Simulation summary

Formula	Space group	Case	Method	Remark	Highest Γ-point phonon frequency [1/cm]
strontium lead oxide SrPbO3	Imma	-	SevenNet-0 (machine-learned potential)	without LO-TO splitting	567
Sb2AlNP2	P3m1	-	GGA-PBE	without LO-TO splitting	457
Zn5Ga3	R-3m	-	PET-OMAD-S (machine-learned potential)	without LO-TO splitting	217
MgCdZn2Se4	Pm	-	MACE-MPA-0+D3(BJ) (machine-learned potential)	without LO-TO splitting	282
Pb2GeSi	R3m	-	GGA-PBE	without LO-TO splitting	275
WMoS2Se2	P-6m2	+0.5% (0001) biaxial strain	GFN1-xTB (tight binding)	doubtful: it relaxed to a cell whose proportions differ from the given one's by over 8%; without LO-TO splitting	395
cubic CaTiO3	Pm-3m	-	MACE-MPA-0+D3(BJ) (machine-learned potential)	without LO-TO splitting	587
CdIn2SnSb4	Cm	-	PET-OMAD-S (machine-learned potential)	without LO-TO splitting	181